DFT results

| Compound | Symmetry | Functional | Remark | Result |
|---|---|---|---|---|
| GeTiCSn | Pmm2 | DFT-PBE | - | mean atomic volume 19.6 Å³/atom |
| Lu6AuHg | Pm-3 | LAK | doubtful: it includes the strain energy of another functional's geometry | E_f -0.09 eV/atom |